Calculated properties

At the r2SCAN+rVV10 level, Ba$_{2}$LiNaSb$_{2}$ (Pmma) shows a mean electron mass of 0.40 electron masses.
According to r2SCAN, GaSi3P (Pmn21) has a mean electron mass of 0.37 electron masses.
At the r2SCAN level, SbAsTe3 (P-3m1) shows a mean electron mass of 0.14 electron masses.
At the r2SCAN level, Ruddlesden-Popper TiSr$_{2}$O$_{4}$ (I4/mmm) shows a mean electron mass of 0.68 electron masses.
According to HSE06 with spin-orbit coupling where it matters, chalcopyrite ZnSiAs$_{2}$ (carriers: both) has a mean electron mass of 0.34 electron masses.
At the r2SCAN+rVV10 level, SnSrS$_{2}$ (Pm) shows a mean electron mass of 0.23 electron masses.
According to r2SCAN+rVV10, SnCrRbSe$_{4}$ (Pm) has a mean electron mass of 0.58 electron masses.
At the r2SCAN, without spin-orbit coupling level, tetragonal RbHg2AsBr2 (P-4m2) shows a mean electron mass of 0.14 electron masses.
According to r2SCAN, without spin-orbit coupling, Cu$_{3}$K$_{3}$P$_{2}$ (R-3m) has a mean electron mass of 0.45 electron masses.
At the r2SCAN+rVV10 level, InGa2AsP2 (C2) shows a mean electron mass of 0.11 electron masses.
At the r2SCAN level, α-LiFeO2-type InLiO$_{2}$ shows a mean electron mass of 0.31 electron masses.
At the r2SCAN level, ordered In$_{0.5}$Ga$_{1.5}$O$_{3}$ (R3) shows a mean electron mass of 0.24 electron masses.
At the r2SCAN level, Mg$_{2}$LuSbO$_{6}$ (R3) shows a mean electron mass of 0.42 electron masses.
At the r2SCAN level, LiSbO$_{3}$ (R3c) shows a mean electron mass of 0.48 electron masses.
According to r2SCAN+rVV10, SnAs$_{2}$S (Pmn2$_{1}$) has a mean electron mass of 0.24 electron masses.
According to r2SCAN+U, Cr2TeO6 (P42/mnm) has a mean electron mass of 1.20 electron masses.
According to r2SCAN+D4, demicheleite-(I) (BiSI) has a mean electron mass of 0.43 electron masses.
At the r2SCAN+rVV10 level, chalcopyrite CdSiAs2 (I-42d) shows a mean electron mass of 0.09 electron masses.
At the r2SCAN+D4 level, ordered SiI$_{0.5}$Br$_{0.5}$ (P3m1) shows a mean electron mass of 0.32 electron masses.
At the r2SCAN level, NbCu$_{3}$Se$_{2}$S$_{2}$ (Cmm2) shows a mean electron mass of 1.20 electron masses.
At the r2SCAN+rVV10 level, ThBaBr$_{6}$ (Pmma) shows a mean electron mass of 13.42 electron masses.
According to r2SCAN+rVV10, Bi2Mg2Te5 (P-3m1) has a mean electron mass of 0.26 electron masses.
According to r2SCAN, without spin-orbit coupling, BaLiH$_{3}$ (Pm-3m) has a mean electron mass of 0.43 electron masses.
According to r2SCAN, RbYTe2 (P63/mmc) has a mean electron mass of 0.55 electron masses.